First-principles data

Tc$_{9}$Ge (Amm2) by r2SCAN meta-GGA => density 11.18 g/cm³, energy above competing phases 1 meV/atom, cohesive energy 6.07 eV/atom, states at Fermi level 0.70 per eV per atom
CuZrO$_{3}$ (P-1) by r2SCAN meta-GGA => formation energy -2.40 eV/atom